Calculated properties

melt-quenched amorphous InGaZnO4 (quench rate 270 K/ps), Ga atom (bonded to 5 O at 1.85 to 2.03 Å) (the higher in coupling of 2 such), pristine, quenched model 3 | LAK on r²SCAN geometries (remark: such values missed their lab check; a learned potential made the glass; the sign means little, as η is near 1) | ⁷¹Ga C_Q 11.7 MHz